Calculated properties

CoRh6Pd (Fm-3m, cubic)
functional: r²SCAN
density: 11.86 g/cc
cohesive energy E_c: 5.12 eV/atom
total density of states (TDOS) at E_F: 1.10 per eV per atom

Ni15O16 (R-3m, rhombohedral)
functional: r²SCAN
density: 6.65 g/cc
E_hull (compound itself excluded from the hull): 30 meV atom⁻¹
cohesive energy E_c: 4.85 eV/atom
total density of states (TDOS) at E_F: 0.26 per eV per atom

K2Pb2O3 (I2_13, cubic)
functional: r²SCAN+rVV10
density: 6.17 g/cc
E_hull (compound itself excluded from the hull): -56 meV atom⁻¹
cohesive energy E_c: 3.82 eV/atom
experiment: density = 5.98 g/cm³ (cubic)

Y4Si3 (I-43d, cubic)
functional: r²SCAN
density: 4.30 g/cc
E_hull (compound itself excluded from the hull): 6 meV atom⁻¹
cohesive energy E_c: 5.18 eV/atom
total density of states (TDOS) at E_F: 0.07 per eV per atom

ZrAl8C7 (R-3m, rhombohedral)
functional: r²SCAN+rVV10
density: 3.49 g/cc
E_hull (compound itself excluded from the hull): 12 meV atom⁻¹
cohesive energy E_c: 5.94 eV/atom
total density of states (TDOS) at E_F: 0.06 per eV per atom

NbGaSi (Fdd2, orthorhombic)
functional: HSE06
density: 6.83 g/cc
E_hull (compound itself excluded from the hull): 102 meV atom⁻¹

ScTiN2 (P4/mmm)
functional: r²SCAN
density: 4.85 g/cc
cohesive energy E_c: 6.60 eV/atom
total density of states (TDOS) at E_F: 0.28 per eV per atom

BaLaPd2 (P4/mmm, tetragonal)
functional: r²SCAN
density: 7.53 g/cc
E_hull (compound itself excluded from the hull): 20 meV atom⁻¹
cohesive energy E_c: 4.24 eV/atom
total density of states (TDOS) at E_F: 0.57 per eV per atom

LiTiTa3N5 (C2/m, monoclinic)
functional: r²SCAN
density: 10.98 g/cc
cohesive energy E_c: 6.81 eV/atom
total density of states (TDOS) at E_F: 0.153 per eV per atom

Ti2Mo2SnC3 (P6_3/mmc, hexagonal)
functional: r²SCAN
density: 7.48 g/cc
E_hull (compound itself excluded from the hull): 57 meV atom⁻¹
cohesive energy E_c: 6.36 eV/atom
total density of states (TDOS) at E_F: 0.53 per eV per atom

Hf3InGaB3 (P321, trigonal)
functional: r²SCAN
density: 10.58 g/cc
E_hull (compound itself excluded from the hull): 70 meV atom⁻¹
cohesive energy E_c: 6.10 eV/atom
total density of states (TDOS) at E_F: 0.25 per eV per atom

BaCuInS3 (Cmcm, orthorhombic)
functional: r²SCAN+rVV10
density: 5.22 g/cc
E_hull (compound itself excluded from the hull): 30 meV atom⁻¹
cohesive energy E_c: 4.27 eV/atom